DFT results

CsNa₂As (No. 166) by PET-MAD-S 1.6 (machine-learned potential) → bulk modulus 14 GPa
SrB₂SiO₆ (No. 148), on the lattice of CaB2SiO6 by DD-PBE0 → calculated band gap 9.37 eV
AgNi7 (P4/mmm) by rVV10+SOC → calculated band gap 0.00 eV
PdAuZn₁₀ (No. 12) by rMS-RPBEl → density of states within about 0.4 eV of the Fermi level 0.217 states/eV per atom